DFT results

## tetragonal LiOH(001)/cubic Ge(100) interface
r2SCAN+rVV10 with HSE06 band edges results
ΔEv (LiOH relative to Ge): -2.11 eV
ΔEc (LiOH relative to Ge): 3.41 eV

## cubic BaO(100)/trigonal La2O2S(01-11) interface
r2SCAN+rVV10 with HSE06 band edges results
ΔEv (BaO relative to La2O2S): -0.12 eV
ΔEc (BaO relative to La2O2S): -0.98 eV

## Cmce KO(111) on Fm-3m Mg2Sn(111)
r2SCAN+rVV10 with HSE06 band edges results
ΔEv (KO relative to Mg2Sn): -3.58 eV
ΔEc (KO relative to Mg2Sn): 0.62 eV

## orthorhombic RuSb2(010)/orthorhombic Ba2PdF6(100) interface
r2SCAN+rVV10 with HSE06 band edges results
ΔEv (RuSb2 relative to Ba2PdF6): 2.25 eV
ΔEc (RuSb2 relative to Ba2PdF6): -1.26 eV